Computed values

According to ωB97X-D3(BJ), the reactant complex of the gas-phase abstraction Ru(CH2CHCHCH2)(PhEt) + H → Ru(cyclo[C(CH2CH2)CHCHCHCHCH])(CH2CHCHCH2) + H2 (doublet; PhEt: ethylbenzene) has an entropy with respect to the infinitely separated reactants (298 K, 1 bar) of -95.4 J/(mol K), a Ru–H distance for the extra bond between the two reactants of 1.62 angstrom, a Mayer bond order of the additional Ru–H bond between the two reactants of 0.82, a Σq_Hirshfeld (atoms of reactant 1) of 0.11 e and an integrated spin density on the atoms of reactant 1 of 0.91.
According to ωB97X-D3(BJ), the product complex of the gas-phase abstraction VCl4 + SiH3 → VCl3 + SiH3Cl (triplet) has an entropy with respect to the infinitely separated reactants (298 K, 1 bar) of -134.7 J/(mol K), a Σq_Hirshfeld (atoms of reactant 1) of -0.23 e and an integrated spin density on the atoms of reactant 1 of 1.99.
At the ωB97X-D3(BJ) level, the reactant complex of the gas-phase ligand exchange Cu(hfac)(vtms) + AlH3 → CuH(vtms) + AlH2(hfac) (singlet; hfac: hexafluoroacetylacetonate, vtms: vinyltrimethylsilane, SiC5H12) shows an entropy with respect to the infinitely separated reactants (298 K, 1 bar) of -155.6 J/(mol K), a Cu–Al distance for the extra bond between the two reactants of 2.92 angstrom, a Mayer bond order of the additional Cu–Al bond between the two reactants of 0.20, a C–Al distance for the extra bond between the two reactants of 2.18 angstrom, a Mayer bond order of the additional C–Al bond between the two reactants of 0.49 and a Σq_Hirshfeld (atoms of reactant 1) of 0.21 e.
According to ωB97X-D3(BJ), the reactant complex of the gas-phase ligand exchange Cu(acac)2 + SiH3N(CH3)2 → Cu(N(CH3)2)(acac) + SiH3OC(CH3)(CHC(CH3)(O)) (doublet; acac: acetylacetonate) has an entropy with respect to the infinitely separated reactants (298 K, 1 bar) of -179.1 J/(mol K), a Σq_Hirshfeld (atoms of reactant 1) of -0.01 e and an integrated spin density on the atoms of reactant 1 of 1.00.
According to ωB97X-D3(BJ), the product adduct of the vapor-phase abstraction step RuF5 + H → RuF4 + HF (quintet) has an entropy with respect to the infinitely separated reactants (298 K, 1 bar) of -68.2 J/(mol K), a Σq_Hirshfeld (atoms of reactant 1) of -0.25 e and an integrated spin density on the atoms of reactant 1 of 4.00.
At the ωB97X-D3(BJ) level, the product complex of the gas-phase ligand exchange Ni(acac)2 + AlH3 → NiH(acac) + AlH2(acac) (triplet; acac: acetylacetonate) (remark: a ground state's spin is unsure) shows an entropy with respect to the infinitely separated reactants (298 K, 1 bar) of -153.8 J/(mol K).
According to ωB97X-D3(BJ), the prereaction complex for gas-phase formation of RuHCl3(CO)2 from RuCl2(CO)2 and HCl by oxidative addition (OA) (singlet) has an entropy with respect to the infinitely separated reactants (298 K, 1 bar) of -130.8 J/(mol K) and a Σq_Hirshfeld (atoms of reactant 1) of -0.18 e.
At the ωB97X-D3(BJ) level, the reactant-side complex (gas-phase protolysis, Al(CH3)3 + N2H4 → Al(NH2NH)(CH3)2 + CH4) (singlet) shows an entropy with respect to the infinitely separated reactants (298 K, 1 bar) of -154.9 J/(mol K) and a Σq_Hirshfeld (atoms of reactant 1) of -0.30 e.